First-principles data

According to B3LYP-D4/C-PCM with 12 explicit outer waters, aqueous [In(C6H6O7)(H2O)4]⁺ (pentagonal bipyramidal, singlet, ligand bound by 1 alcohol OH and 2 carboxyl O, protonated at carboxyl O and coordinated alcohol O; ligand, in any protonation state: citrate) has an avg. d(In–O_carboxyl) of 2.192 Å, a mean bond length from In to the ligand's alcohol OH of 2.356 Å, an average indium–water bond length of 2.253 Å, a H-bond count with outer waters (solute as donor) of 8 and a H-bond count with outer waters (solute as acceptor) of 4.

According to HISS, near-interfacial oxygen vacancy in the Al2O3/Al0.25Ga0.75N(0001) system (3.0 Å inside the a-Al2O3 layer, measured from interface 1 with the Ga-face (0001) of Al0.25Ga0.75N, site bonded to 4 Al atoms, with the Fermi level at the Al0.25Ga0.75N VBM and the O2 molecule as the chemical-potential reference) (remark: one site in one model; not checked against measurements) has a ΔHf (q = +1) of 3.13 eV and a ΔHf (q = 0) of 7.13 eV.

At the DD-PBE0 on HSE06 geometries level, the complex formed by H at an interstitial site and H at an interstitial site in hexagonal boron nitride (at the measured lattice, charge +1, spin 1/2, about Cs symmetry, nucleus: B with 3 N at 1.43 to 1.46 Å, 2.95 Å from the atom with the most spin, mean of 2 alike) (remark: this charge is never the stable one) shows an isotropic ¹¹B hyperfine coupling constant of -4.18 MHz, a ¹¹B anisotropic hyperfine constant b (A∥ = a + 2b) of -0.90 MHz, a ¹¹B quadrupolar coupling constant CQ of 3.71 MHz and an atomic spin population (Voronoi partitioning) of 0.009 electrons.

At the rev-vdW-DF2//r2SCAN+rVV10 level, the initially clean α-Al2O3(0001) surface with 2.9 O atoms per nm² each replaced by 2 Cl (A = 1.37 nm² per surface cell) shows a vacuum potential energy step change from the unmodified surface, relative to the deep-slab potential of 2.49 eV.

At the rev-vdW-DF2//r2SCAN+rVV10 level, the reaction O-H* + NbCl5 → O-NbCl4* + HCl (first ligand exchange) on α-cristobalite SiO2(101) slab with 4.9 single Si–OH groups per square nanometer of surface (lateral cell size 1.63 nm²) (remark: not checked against measurements) shows an E_ads before reaction (negative = bound) of -0.93 eV, an overall reaction energy ΔE (isolated reactants → isolated products) of -0.43 eV, a reaction energy from separated reactants to separated products at the most favorable site found of -0.44 eV, a ΔE (separated reactants → adsorbed products, before desorption) of -0.85 eV and a desorption energy E_des of the gaseous product of 0.42 eV.

At the harmonic transition-state theory on rev-vdW-DF2 level, the reaction Ti(N(CH3)2)3(NH3)(Cp)* → Ti(N(CH3)2)2(NH3)(Cp)* + N(CH3)2* on N/Ti-terminated TiN(100) (remark: this method missed its lab check on barriers; only an estimate, as no saddle converged) shows a log10 k_fwd (s⁻¹) at 200 °C of -0.5, a log10 k_fwd (s⁻¹) at 300 °C of 2.0, a log10 k_fwd (s⁻¹) at 400 °C of 3.7 and a log₁₀(k_−1/s⁻¹), reverse step, per site with θ = 1 for each reacting adsorbate, T = 300 °C of -4.5.

At the ωB97M-V//ωB97X-D3(BJ) level, gaseous Ga(acac)2 (name: bis(acetylacetonato)gallium) shows a contribution of carbon 2p atomic orbitals to the molecular orbital that loses an electron on vertical ionization of 69 %, a contribution of oxygen 2p atomic orbitals to the molecular orbital that loses an electron on vertical ionization of 18 %, a contribution of hydrogen 1s atomic orbitals to the molecular orbital that loses an electron on vertical ionization of 9 % and an RMS radius of the vertically ionized orbital of 2.0 Å.

According to DFT-r2SCAN, an O atom (bonded to 3 Ga and 1 Zn; to 3 Ga without the defect; 3.06 Å from the defect) at an O vacancy holding two H (charge +2; as one H on metal and a hydroxyl; the missing O was bonded to 3 Zn; nearest metals Zn at 1.8 Å, Zn at 2.2 Å, Zn at 2.5 Å, Zn at 3.2 Å and In at 3.7 Å) in amorphous InGaZnO4 cooled from the melt at 270 K/ps (remark: not checked against measurements; a learned potential made the glass; without the cell's charged background, about 0.2 eV higher per unit of positive charge; with the core hole its sign may differ) has a ΔEB(O 1s, initial state) with respect to the pristine-film O average of 0.87 eV and an O 1s BE shift (initial state only, same atom, defective minus pristine) of 0.34 eV.

At the B2GP-PLYP-D3(BJ)//ωB97X-D3(BJ) level, the gas-phase dissociative electron attachment e⁻ + HNsBu2 → CH3CH2CHNHCH(CH3)CH2CH3 + CH3⁻ (parent molecule: di-sec-butylamine) (remark: not checked against measurements) shows a reaction threshold energy from thermochemistry at 0 K of 3.35 eV.

At the DFT-r2SCAN level, the complex formed by a C-on-Si antisite and an O-on-C substitution in 4H-silicon carbide (4H structure, charge state +2, at the silicon site coordinated by 4 C at 1.88 to 1.89 Å and the carbon site coordinated by 4 Si at 1.88 to 1.90 Å) shows a Bader atomic charge at a single C site (distance to defect centre: 1.4 Å) of 0.01 e, a mean QTAIM charge q(C) of 3 atoms 2.1 Å from the centre of the defect of -1.80 e, a mean QTAIM charge q(Si) of 3 atoms 2.5 Å from the centre of the defect of 2.81 e, a mean QTAIM charge q(C) of 2 atoms 3.2 Å from the centre of the defect of -2.71 e, a mean QTAIM charge q(C) of 2 atoms 3.7 Å from the centre of the defect of -2.73 e and a mean QTAIM charge q(Si) of 3 atoms 3.9 Å from the centre of the defect of 2.71 e.

According to DFT-PBEsol, a kink on the close-packed B-type step (triangular microfacet) on the (111) surface of Ir (iridium) in Fm-3m (6-fold coordinated Ir site (neighbors within 3.25 Å) on vicinal (13 15 7) with 7.8 Å wide terraces and a kink–kink distance of 9.5 Å, no reconstruction) has an outward relaxation perpendicular to the vicinal surface relative to the bulk-terminated position of -0.17 Å, an average relative bond-length change Δd/d_bulk of -3.3 % and a mean energy of the filled d states (EF set to zero) of -2.76 eV.

According to DFT-PBEsol, substitutional Co in fcc aluminum (remark: this method missed its lab check) has a hydrostatic strain-induced shift in formation energy at ΔV/V = -1.5% of -101 meV, a hydrostatic strain-induced shift in formation energy at ΔV/V = +1.5% of 100 meV, an E_f(ε) − E_f(0) for biaxial strain ε = -2% in the (111) plane of -133 meV, an E_f(ε) − E_f(0) for biaxial strain ε = +2% in the (111) plane of 147 meV, a strain-induced shift in formation energy, uniaxial stress along [100], ε = -1% of -15 meV and a strain-induced shift in formation energy, uniaxial stress along [100], ε = +1% of 26 meV.

At the BEEF-vdW on rescaled rev-vdW-DF2 geometries level, B/Pt(111) (boron coverage of 2.1 nm⁻², most stable position) (remark: the same calculation in rev-vdW-DF2 missed its lab check on pure metals) shows an adsorption energy of B relative to gas-phase BH3 − 3/2 H2 (negative = exothermic) of -1.36 eV.

At the PBEsol ΔSCF on r2SCAN+rVV10 geometries level, a C atom (bonded to 2 H and C, and to 2 Mo of the surface) of intact adsorbed C2H4 on Mo(110)-(2×1)-O (θ = 1/2, 3-fold hollow sites) (θ = 0.89 nm⁻²) (remark: a bond of the surface opens) shows an EB(C 1s) (EF = 0, calibrated to one experimental line) of 283.90 eV.

According to LDA on r2SCAN geometries, the anti-phase boundary on the (111) plane in Pt3Ti in Pm-3m (R = 1/2[1-10]) (remark: the same calculation in r2SCAN missed its lab check) has a fault energy per unit area of 272 mJ/m².

At the r2SCAN+rVV10 level, the reaction SnCl4(g) → SnCl3* + Cl* (dissociative adsorption) at the two atoms of one dimer (bare Si and bare Si) on otherwise H-terminated Si(001)-(2×1) (lateral cell area of 2.36 nm²) shows a zero-point correction to ΔE_rxn, from the separated reactants to the product of 0.04 eV.